* LiAgO$_2$ [C2/m], at p = 10 GPa: DFT-PBEsol lattice parameter along the a axis 5.472 Å, lattice parameter b 2.889 Å, unit-cell edge length c 5.497 Å, density 6.320 g/cc, mean nearest-neighbour distance 1.980 Å
* Al$_3$P$_2$As [P3m1]: DFT-PBEsol lattice parameter along the a axis 3.916 Å, unit-cell edge length c 9.591 Å, density 2.840 g/cc, mean nearest-neighbour distance 2.382 Å
* Ti$_3$Bi [P6$_3$/mmc], (0001) in-plane biaxial strain of -2%: DFT-PBE lattice parameter along the a axis 5.881 Å, unit-cell edge length c 4.911 Å, density 7.960 g/cc, mean nearest-neighbour distance 2.842 Å, shortest Ti–X distance (X in the first shell) 2.809 Å, longest center-to-vertex distance in the Ti coordination polyhedron 3.072 Å
* Hf2SSe2Te [P3m1], P3m1 order with 20% unlike pairs: PBE+D3(BJ) lattice parameter along the a axis 3.706 Å, unit-cell edge length c 12.37 Å, density 7.613 g/cc, mean nearest-neighbour distance 2.655 Å
* Zn2SSe [P3m1], +2% biaxial strain in the (0001) plane: DFT-PBEsol lattice parameter along the a axis 3.963 Å, unit-cell edge length c 18.85 Å, density 4.698 g/cc, mean nearest-neighbour distance 2.372 Å, shortest Zn–X distance (X in the first shell) 2.322 Å, longest center-to-vertex distance in the Zn coordination polyhedron 2.453 Å
* Ni4AuCuSn2 [R-3m], +1.5% biaxial strain in the (0001) plane: DFT-PBEsol lattice parameter along the a axis 4.300 Å, unit-cell edge length c 20.68 Å, density 11.03 g/cc, mean nearest-neighbour distance 2.522 Å, shortest Cu–X distance (X in the first shell) 2.494 Å, longest center-to-vertex distance in the Cu coordination polyhedron 2.611 Å
* Mg2CoGe2O7 [P-421m]: PBE+U lattice parameter along the a axis 7.819 Å, unit-cell edge length c 5.104 Å
* Ba$_2$ZrTiO$_6$ [P4/mmm], at p = 8 GPa: DFT-PBEsol lattice parameter along the a axis 5.683 Å, unit-cell edge length c 4.052 Å, density 6.467 g/cc, mean nearest-neighbour distance 2.148 Å
* Nb$_3$VC$_3$Si [P3m1]: DFT-PBE lattice parameter along the a axis 3.130 Å, unit-cell edge length c 22.72 Å, density 6.786 g/cc, mean nearest-neighbour distance 2.228 Å
* InGaTe$_2$ [P4/mmm]: DFT-PBE lattice parameter along the a axis 4.327 Å, unit-cell edge length c 6.132 Å, density 6.361 g/cc, mean nearest-neighbour distance 3.060 Å
* Mg$_2$In$_2$O$_5$ [P6$_3$/mmc]: DFT (r2SCAN) lattice parameter along the a axis 3.447 Å, unit-cell edge length c 22.65 Å, density 5.103 g/cc, mean nearest-neighbour distance 2.018 Å, shortest In–X distance (X in the first shell) 1.990 Å, longest center-to-vertex distance in the In coordination polyhedron 2.244 Å
* ZnSnN$_2$ [R3m]: DFT-PBE lattice parameter along the a axis 3.425 Å, unit-cell edge length c 16.63 Å, density 6.255 g/cc, mean nearest-neighbour distance 2.065 Å